Computed values

compound  method  remark  E_seg relative to the most stable bulk Ru site (negative = bound) [eV]
diffusion of P along the (11-21)[1-100] symmetric tilt GB in hcp Ru  PBEsol  the same calculation in r2SCAN missed its lab check  -1.15